Simulation summary

Sn2NbSSe5, isolated sheet; GGA-PBE (remark: doubtful); work function φ: 5.34 eV
Pt2Sn2S4Te3Se, isolated sheet, +1.5% uniaxial strain along a shortest lattice vector; HSEsol (remark: doubtful: the step to a band edge, which was taken from another method's bands, may not hold here); work function φ: 5.00 eV